DFT results

BeRb₂SiO₄ (No. 36) | r2SCAN meta-GGA | maximum n⁷p²/(ρv) for Brillouin scattering 69.9 10⁻⁹ m² s/kg | mean refractive index change per unit pressure 7.75 10⁻³ per GPa | stress-optical constant C_max 4.27 per TPa | maximum acousto-optical figure of merit n⁶p²/(ρv³) for longitudinal sound waves 3.22 10⁻¹⁵ s³/kg